DFT results

We ran DFT-r2SCAN on TaRb3Te4 in No. 217 and found that its mean electron mass is 0.84 electron masses.

When GaAl4P4As in R3m (+3.6% shear strain between [0001] and [11-20]) is calculated with DFT-r2SCAN, the mean electron mass is 0.34 electron masses.

We ran DFT-PBEsol on CuLiPb2S2F2 in No. 115 (under biaxial strain of -3.6% in the (001) plane, other dimensions fixed) (remark: doubtful) and found that its mean electron mass is 0.47 electron masses.

When C2Cl4N3As in Cmcm (on the lattice of C2Cl4N3P) is calculated with DFT (LDA), the mean electron mass is 1.29 electron masses.

When KCuF6 in R-3 is calculated with DFT-PBEsol (remark: doubtful), the mean electron mass is 6.29 electron masses.

When WMoO6 in P3m1 (P3m1 order with 67% unlike pairs) is calculated with DFT-PBEsol, the mean electron mass is 0.81 electron masses.

When AgLi3I4 in No. 38 is calculated with r2SCAN+SOC, the mean electron mass is 0.30 electron masses.

We ran GLLB-SC on orthorhombic ZnGeN2 in No. 33 and found that its mean electron mass is 0.20 electron masses.